DFT-r2SCAN gives orthorhombic Co₂La₂SiC [Immm, #71] (remark: With all its spins parallel, the crystal lies 9.0 meV per spin above this order in r2SCAN, which is far less than in the model. So its spins don't follow the model, and none of these values can be relied on) a ⟨μ_spin(Co)⟩ including induced moments of 0.61 Bohr magnetons.
DFT-r2SCAN gives SrYAgSeS2 [Cmcm] a CBM effective mass of 0.84 mₑ.
DFT-r2SCAN gives orthorhombic Zn₆CuNi₅ [Cmmm, #65] a free-carrier plasma energy without interband screening of 6.17 eV, a lowest principal unscreened plasma frequency of 5.19 eV, an energy of the lowest-lying plasmon of 13.58 eV, a plasmonic figure of merit −ε′/ε″ at 633 nm of 0.66, a solar absorptivity of the opaque material of 35 % and a light transmittance τv of a 10 nm layer of 40 %.
r2SCAN+rVV10 shifted to the HSE06 gap gives monoclinic Rb₄H₂BrCl [P2/m, #10] a n∞ of 1.59, an electronic part of the relative permittivity (εel) of 2.53, a refractive index at 589 nm of 1.62, a long-wavelength birefringence of 0.006, a birefringence at 589 nm of 0.006 and an Abbe value of 27.
DFT-r2SCAN gives orthorhombic PdCa₂Ge₃ [Fmmm, #69] a formation energy per atom of -0.7 eV per atom.
DFT-r2SCAN gives tetragonal Al₄In₃MgSr₂ [P4̄m2, #115] a Vzz(Sr) of 2.04 ×10²¹ V/m², a strontium electric field gradient (EFG) asymmetry parameter of 0.85, an unsigned quadrupole coupling constant (QCC) of Sr of 15.0 MHz, a highest nuclear quadrupole resonance frequency of strontium of 2.35 MHz, a Vzz(Mg) of -1.34 ×10²¹ V/m² and a magnesium electric field gradient (EFG) asymmetry parameter of 0.00.
DFT-r2SCAN predicts that monoclinic MoGdO₅ [P2₁/c, #14] has an average QTAIM charge of Gd of 2.26 e, an average QTAIM charge of Mo of 2.76 e and an average QTAIM charge of O of -1.00 e.
DFT-r2SCAN gives RbPtIrO6 [P312] a Vzz(Rb) of -2.35 ×10²¹ V/m², a rubidium electric field gradient (EFG) asymmetry parameter of 0.00, an unsigned quadrupole coupling constant (QCC) of Rb of 7.59 MHz, a highest nuclear quadrupole resonance frequency of rubidium of 3.79 MHz, a Vzz(O) of -8.61 ×10²¹ V/m² and an oxygen electric field gradient (EFG) asymmetry parameter of 0.54.
DFT-r2SCAN predicts that orthorhombic ZnRhRuHf [Pmmm, #47] has a 5d orbital population per Hf atom (occupied states) of 3.0, a centre of gravity of the occupied Hf 5d states with respect to the Fermi energy of -2.95 eV, a 4d orbital population per Ru atom (occupied states) of 7.6, a centre of gravity of the occupied Ru 4d states with respect to the Fermi energy of -1.98 eV, a 4d orbital population per Rh atom (occupied states) of 8.5 and a centre of gravity of the occupied Rh 4d states with respect to the Fermi energy of -2.49 eV.
r2SCAN+rVV10 predicts that triclinic PtY₆I₁₀ [P1̄, #2] has a 44 component of the elastic stiffness tensor in Voigt notation of 13.4 GPa, a 55 component of the elastic stiffness tensor in Voigt notation of 13.4 GPa, a 66 component of the elastic stiffness tensor in Voigt notation of 13.8 GPa, a 14 component of the elastic stiffness tensor in Voigt notation of 0.3 GPa, a 15 component of the elastic stiffness tensor in Voigt notation of -0.1 GPa and a 16 component of the elastic stiffness tensor in Voigt notation of -0.7 GPa.
DFT-HSE06 gives tetragonal NaEuMo₂O₈ (sodium europium double molybdate) [I4̄, #82] a calculated electronic band gap of 3.0 eV.
r2SCAN+U gives cubic Mn₁₅O₂₀Br₆ [Fm3̄m, #225] a band gap pressure coefficient of 39.2 meV/GPa, a calculated derivative of the band gap with respect to ln V of -5.07 eV, a calculated volume deformation potential of the minimum direct band gap of -5.07 eV, a slope of ln(magnetic moment) vs. ln(volume) of 0.31 and a bulk modulus of elasticity of 129 GPa.
r2SCAN+rVV10 shifted to the HSE06 gap predicts that CsRbSnI4 [I4mm] has a calculated absorption onset relative to the band gap of 0.00 eV, a direct-transition absorption onset at α = 10 × 10⁴ cm⁻¹ of 1.79 eV, an absorption coefficient at 589 nm from direct transitions of 13 per μm and an ideal solar cell efficiency η (thickness L = 0.5 μm, direct absorption) of 33.3 %.
DFT-HSE06 predicts that cubic HgMgK₂F₆ [Fm3̄m, #225] has a calculated smallest direct band-gap energy Eg,dir of 5.15 eV, a calculated Eg^SOC of 5.03 eV and a calculated smallest same-k valence-to-conduction gap with SOC of 5.03 eV.
r2SCAN+rVV10 gives rhombohedral Tl₂AtBr [R3̄m, #166] a V/N of 40 A^3/atom.
r2SCAN+rVV10 shifted to the HSE06 gap gives trigonal PuLiNaBr₆ [P3̄1c, #163] a calculated absorption onset relative to the band gap of 0.14 eV, a direct-transition absorption onset at α = 10 × 10⁴ cm⁻¹ of 2.93 eV, an absorption coefficient at 589 nm from direct transitions of 0.41 per μm and an ideal solar cell efficiency η (thickness L = 0.5 μm, direct absorption) of 18.4 %.
r2SCAN+rVV10 predicts that tetragonal TiRb₂Cl₅F [I4mm, #107] has a formation energy per atom of -2.4 eV per atom.
DFT-r2SCAN gives CaLa2Cu [P4mm] an unsigned quadrupole coupling constant (QCC) of Cu of 5.24 MHz and a highest nuclear quadrupole resonance frequency of copper of 2.62 MHz.
r2SCAN+rVV10 predicts that trigonal ReTlLiBr₆ [P3̄1c, #163] has a maximum local spin magnetic moment μ_spin within a sphere of 1.95 Bohr magnetons.
DFT-r2SCAN gives tetragonal Ta₃BC₂ [I4/mmm, #139] a CIELAB lightness L* of 67, a color coordinate a* of -4, a b* value of 2 and a C* (CIELAB color) of 4.
DFT-r2SCAN predicts that tetragonal PdRuLa₂ [P4/mmm, #123] has an interband part of Im ε(ω) at a photon energy of 0.5 eV of 56, an interband part of Im ε(ω) at a photon energy of 0.75 eV of 65, an interband part of Im ε(ω) at a photon energy of 1 eV of 52, an interband part of Im ε(ω) at a photon energy of 1.25 eV of 31, an interband part of Im ε(ω) at a photon energy of 1.5 eV of 25 and an interband part of Im ε(ω) at a photon energy of 2 eV of 24.
DFT-r2SCAN predicts that tetragonal Ga₄PtRu₂ [I4/mmm, #139] has a 400–700 nm absorption cross section per volume of a sphere in water in the small-particle limit of 17 μm²/μm³ and a 700–1350 nm absorption cross section per volume of a sphere in water in the small-particle limit of 5.9 μm²/μm³.
r2SCAN+rVV10 gives triclinic C₂₆H₂₆S₂ [P1̄, #2] an electron effective mass along the a axis of 1.7 mₑ.
DFT-r2SCAN predicts that tetragonal AlGa₃Au₄La₂ [P4̄m2, #115] has a free-carrier plasma energy without interband screening of 4.94 eV, a lowest principal unscreened plasma frequency of 4.16 eV, an energy of the lowest-lying plasmon of 11.59 eV, a plasmonic figure of merit −ε′/ε″ at 633 nm of 0.15, a solar absorptivity of the opaque material of 39 % and a light transmittance τv of a 10 nm layer of 27 %.
r2SCAN+rVV10 predicts that rhombohedral CaSrTl₂Br₆ [R3, #146] has an E_above_hull of 52 meV/atom, a cohesive energy of the solid of 3.54 eV per atom, a ρ_calc of 4.69 g/cc and a heat of formation with spin-orbit effects included of -1.727 eV per atom.
r2SCAN+rVV10 gives MgBe2Te3 [Cc] a bulk modulus divided by modulus of rigidity of 1.90, a speed of longitudinal sound waves of 4.38 km/s, a shear wave velocity of 2.44 km/s, an average sound velocity of 2.72 km/s, a Debye temperature (ΘD) of 274 K and a glass limit of κ_lat of 0.59 W/(m·K).
DFT-r2SCAN predicts that orthorhombic SnNi₃Ca₂Ge [Pmma, #51] has an interband part of Im ε(ω) at a photon energy of 3 eV of 6.0 and an interband part of Im ε(ω) at a photon energy of 5 eV of 5.8.
r2SCAN+rVV10 shifted to the HSE06 gap predicts that Cs3HIBr [P21/m] has a direct-transition absorption onset at α = 1 × 10⁴ cm⁻¹ of 4.23 eV, a calculated absorption onset relative to the band gap of 0.41 eV, a direct-transition absorption onset at α = 10 × 10⁴ cm⁻¹ of 4.91 eV, an absorption coefficient at 589 nm from direct transitions of 0.00 per μm and an ideal solar cell efficiency η (thickness L = 0.5 μm, direct absorption) of 0.0 %.
r2SCAN+U predicts that monoclinic Mo₃Cu₂YbO₁₂ [P2₁/m, #11] has an abs(m_spin) on Yb (SOC) of 0.65 Bohr magnetons, an abs(m_spin) on Cu (SOC) of 0.47 Bohr magnetons and a net spin magnetic moment including spin–orbit interaction of 1.89 μB per formula unit.
DFT-HSE06 gives RbLiSeF6 [P312] a calculated smallest direct band-gap energy Eg,dir of 5.83 eV and a calculated Eg^SOC of 5.61 eV.
DFT-r2SCAN predicts that rhombohedral Al₇Ag₂La₂Ca [R3̄m, #166] has an interband part of Im ε(ω) at a photon energy of 3 eV of 15 and an interband part of Im ε(ω) at a photon energy of 5 eV of 6.3.
r2SCAN+rVV10 predicts that orthorhombic Bi₅Y [Cmmm, #65] has a Vzz(Y) of 1.79 ×10²¹ V/m² and an yttrium electric field gradient (EFG) asymmetry parameter of 0.66.